| compound | space group | method | result |
|---|---|---|---|
| Nb3Hf2Ta3C8 | P2/m | r2SCAN | θD from the mean sound velocity 641.9 K |
| NiAgCu2In2 | P3m1, trigonal | rMS-RPBEl | DOS within ~0.2 eV of EF 0.305 states/eV per atom |